Q: What does PBEsol+DMFT give for TaCo2Al (space group Fm-3m)?
A: The largest lasting moment of a d shell in the paramagnet is 0.475 μB, the largest instantaneous moment of a d shell is 1.448 μB and the mass enhancement of the quasiparticles is 1.842.

Task: estimate the PBEsol+DMFT result for tetragonal TiIr.
Answer: largest lasting moment of a d shell in the paramagnet 0.125 μB, largest instantaneous moment of a d shell 1.573 μB and mass enhancement of the quasiparticles 1.124

Q: What does PBEsol+DMFT give for CrCu3 (space group Pm-3m) (on the lattice of CrIr3)?
A: The largest lasting moment of a d shell in the paramagnet is 4.362 μB and the largest instantaneous moment of a d shell is 4.441 μB.

Q: What does PBEsol+DMFT give for anti-CdI2-type Ti2O (+2.25% shear strain between [0001] and [1-100])?
A: The largest lasting moment of a d shell in the paramagnet is 0.063 μB, the largest instantaneous moment of a d shell is 1.575 μB and the mass enhancement of the quasiparticles is 1.224.